Computed values

| Formula | System | Method | Remark | Gallium-71 quadrupolar coupling C_Q [MHz] |
|---|---|---|---|---|
| amorphous InGaZnO<sub>4</sub> cooled from the melt at 270 K/ps | Ga atom (bonded to 5 O; 3.63 Å from the defect) at an O vacancy holding one H (charge +1; as H on metal; the missing O was bonded to 1 In and 3 Zn; nearest metals Zn at 1.9 Å, Zn at 1.9 Å, Zn at 2.3 Å, In at 2.4 Å and Ga at 3.6 Å) | HSE06 on r²SCAN geometries | such values missed their lab check; a learned potential made the glass | -20.4 |